First-principles data

When monoclinic BaCuSe$_3$Sn (space group P2$_1$/m, No. 11) is calculated with HSE06 hybrid DFT (remark: doubtful: the cells may differ in a second way, such as a distortion that only some of them made, so their differences needn't come from the stated change), the calculated band gap is 0.00 eV.
When cubic HfRhRuZr (110) (space group F$\bar{4}$3m, No. 216) (9.1 Å film) is calculated with HISS+SOC, the calculated band gap is 0.00 eV.
When Rb3CoH6 (space group Fm-3m) is calculated with HSE06 hybrid DFT, the calculated band gap is 4.44 eV.
We ran HSE06 hybrid DFT on the (100) surface of Co2WSi2 (space group I4/mmm) (7.0 Å film) and found that its calculated band gap is 0.00 eV.